First-principles data

With PBEsol, we obtain for AlMn [P4/mmm] (remark: not the ground state) a D(E) averaged from about 0.4 eV below to about 0.4 eV above EF of 1.403 states/eV per atom, a Γ-point frequency of the computational cell's topmost phonon branch of 382.5 cm-1 and a highest spin magnetic moment among all atomic sites of 1.613 Bohr magnetons. Experiment gives AlMn (τ, P4/mmm) an ordered moment of 1.94 μB (for Mn). With SCAN, we obtain for AlCo2W [Fm-3m] (magnetic moments reversed on every other (111) plane) a D(E) averaged from about 0.4 eV below to about 0.4 eV above EF of 0.724 states/eV per atom and a highest spin magnetic moment among all atomic sites of 1.369 Bohr magnetons. With LAK, we obtain for B5GaN5Sb [P3m1] a D(E) averaged from about 0.4 eV below to about 0.4 eV above EF of 0.258 states/eV per atom. Calculations on NbSi7C8 [P3m1] (+1.5% biaxial strain in the (0001) plane) with PBEsol (remark: doubtful: the average over energy may be far from the value at the Fermi level itself, and can even change the other way) yield a D(E) averaged from about 0.4 eV below to about 0.4 eV above EF of 0.127 states/eV per atom. With PBEsol, we obtain for HfO8Ti2V [Pmmm] (remark: doubtful) a D(E) averaged from about 0.4 eV below to about 0.4 eV above EF of 0.252 states/eV per atom and a DOS spin polarization near EF of 93.48 %. Calculations on Pt3Sn7 [Im-3m] with PBEsol yield a D(E) averaged from about 0.4 eV below to about 0.4 eV above EF of 0.432 states/eV per atom. Calculations on niobium(IV) oxide [C2/m] with PBE yield a D(E) averaged from about 0.4 eV below to about 0.4 eV above EF of 0.309 states/eV per atom. With PBEsol, we obtain for N7W3Zr4 [C2/m] a D(E) averaged from about 0.4 eV below to about 0.4 eV above EF of 0.267 states/eV per atom. Calculations on C6Nb5Ta [Pmm2] (constrained to the TaNb5N6 lattice) with PBEsol yield a D(E) averaged from about 0.4 eV below to about 0.4 eV above EF of 0.689 states/eV per atom. With r2SCAN, we obtain for V2Al [P42/mnm] a D(E) averaged from about 0.4 eV below to about 0.4 eV above EF of 0.879 states/eV per atom. With vdW-DF, we obtain for As2Ge2Te5 [P3m1] (P3m1-ordered, unlike-pair fraction 29%) a D(E) averaged from about 0.4 eV below to about 0.4 eV above EF of 0.157 states/eV per atom. With PBE, we obtain for HfNbO8Zr2 [I-42m] (remark: doubtful) a D(E) averaged from about 0.4 eV below to about 0.4 eV above EF of 0.339 states/eV per atom. Calculations on Al6Cu2Mo2Ta [Cm] with PBE yield a D(E) averaged from about 0.4 eV below to about 0.4 eV above EF of 0.471 states/eV per atom. Calculations on Mo7N8W [P2/m] (+2% uniaxial deformation along [100]) with PBE yield a D(E) averaged from about 0.4 eV below to about 0.4 eV above EF of 0.419 states/eV per atom, an elastic strain energy of 6.329 meV/atom and a uniaxial stress (tension positive) of 9.763 GPa. With r2SCAN, we obtain for I3P3Sb4 [Pm] (at a pressure of 2 GPa) a D(E) averaged from about 0.4 eV below to about 0.4 eV above EF of 0.228 states/eV per atom. With LDA, we obtain for iron monotelluride [Cmme] ((001)-plane biaxial strain: +2.4%) a D(E) averaged from about 0.4 eV below to about 0.4 eV above EF of 0.873 states/eV per atom and a highest spin magnetic moment among all atomic sites of 1.708 Bohr magnetons. In experiments on unstrained FeTe (P4/nmm), the ordered moment is 2 μB (for Fe). Calculations on zirconium monosilicide [Cmcm] with PBE yield a D(E) averaged from about 0.4 eV below to about 0.4 eV above EF of 0.431 states/eV per atom. With PBE, we obtain for Ge2IrNi7Si6 [Pm] ((001)-plane biaxial strain: +1%) a D(E) averaged from about 0.4 eV below to about 0.4 eV above EF of 0.300 states/eV per atom, an elastic strain energy of 2.149 meV/atom and an average of the two in-plane principal stresses (tension taken as positive) of 2.653 GPa. With optB88-vdW, we obtain for Hf2S3Se [Imm2] (on the lattice of Mo2S3Se) a D(E) averaged from about 0.4 eV below to about 0.4 eV above EF of 0.331 states/eV per atom. With rVV10, we obtain for AsBaNi2P [P4mm] (magnetic moments reversed on every other (110) plane) (remark: doubtful) a D(E) averaged from about 0.4 eV below to about 0.4 eV above EF of 0.703 states/eV per atom. With WC, we obtain for Al3C4Zr2 [P6_3/mmc] ([0001], [11-20] shear strain component = +4.5%) a D(E) averaged from about 0.4 eV below to about 0.4 eV above EF of 0.114 states/eV per atom. Calculations on C3Nb2Ta [C2/m] (C2/m-ordered, unlike-pair fraction 44%) with PBEsol yield a D(E) averaged from about 0.4 eV below to about 0.4 eV above EF of 0.435 states/eV per atom. With PBE, we obtain for Hf2MoN6Zr3 [Cm] ((100)-plane biaxial strain: -2.25%) a D(E) averaged from about 0.4 eV below to about 0.4 eV above EF of 0.355 states/eV per atom, an elastic strain energy of 18.59 meV/atom and an average of the two in-plane principal stresses (tension taken as positive) of -11.65 GPa. Calculations on σ-AlTa2 with PBE yield a D(E) averaged from about 0.4 eV below to about 0.4 eV above EF of 0.633 states/eV per atom. Calculations on ZnMn2Se4 [Fd-3m] with PBE yield a D(E) averaged from about 0.4 eV below to about 0.4 eV above EF of 0.436 states/eV per atom, a DOS spin polarization near EF of 52.50 % and a highest spin magnetic moment among all atomic sites of 3.998 Bohr magnetons. Calculations on C5W6 [C2/m] with rSCAN yield a D(E) averaged from about 0.4 eV below to about 0.4 eV above EF of 0.321 states/eV per atom. With PBE+SOC, we obtain for Al2C4Nb3Ti3 [P-3m1] a D(E) averaged from about 0.4 eV below to about 0.4 eV above EF of 0.322 states/eV per atom. With PBEsol, we obtain for W3MoSi8 [P2/m] (-3.6% biaxial strain in the (010) plane) a D(E) averaged from about 0.4 eV below to about 0.4 eV above EF of 0.096 states/eV per atom, an elastic strain energy of 71.77 meV/atom and an average of the two in-plane principal stresses (tension taken as positive) of -26.10 GPa. With PBE+D3(BJ), we obtain for S3SeV2 [P-6m2] (constrained to the Mo2S3Se lattice) a D(E) averaged from about 0.4 eV below to about 0.4 eV above EF of 0.477 states/eV per atom, a DOS spin polarization near EF of -12.25 % and a highest spin magnetic moment among all atomic sites of 0.794 Bohr magnetons. With PBEsol, we obtain for MnCoPt6 [P4mm] (+1% uniaxial strain along [100]) a D(E) averaged from about 0.4 eV below to about 0.4 eV above EF of 1.123 states/eV per atom, a highest spin magnetic moment among all atomic sites of 3.650 Bohr magnetons, an elastic strain energy of 1.029 meV/atom and a uniaxial stress (tension positive) of 2.232 GPa. Calculations on HfO8Si2Ta [C2/m] ((100)-plane biaxial strain: -2.25%) with vdW-DF-C09 (remark: doubtful) yield a D(E) averaged from about 0.4 eV below to about 0.4 eV above EF of 0.078 states/eV per atom. Calculations on C4Mo3Si2Zr3 [P-3m1] with r2SCAN+rVV10 yield a D(E) averaged from about 0.4 eV below to about 0.4 eV above EF of 0.460 states/eV per atom.